DFT results

monoclinic HfO2 (P21/c), Nb on Hf's site next to Sc on Hf's site | r2SCAN meta-GGA | binding energy of the complex (Nb$_{Hf}^{•}$ + Sc$_{Hf}$′ ⇌ (Nb$_{Hf}$-Sc$_{Hf}$)$^{×}$, isolated defects minus complex) 0.29 eV | binding energy of the complex (Nb$_{Hf}^{×}$ + Sc$_{Hf}$′ ⇌ (Nb$_{Hf}$-Sc$_{Hf}$)′, isolated defects minus complex) 0.05 eV | binding energy of the complex (Nb$_{Hf}$′ + Sc$_{Hf}$′ ⇌ (Nb$_{Hf}$-Sc$_{Hf}$)′′, isolated defects minus complex) -0.16 eV
wurtzite GaN (P63mc), Ca on Ga's site next to interstitial F | HSE06 hybrid DFT (remark: Ca_Ga–F_i(0) can rearrange into a lower defect; Ca_Ga–F_i can rearrange into a lower defect; F_i can rearrange into a lower defect) | binding energy of the complex (Ca$_{Ga}$′ + F$_{i}^{•}$ ⇌ (Ca$_{Ga}$-F$_{i}$)$^{×}$, isolated defects minus complex) 0.96 eV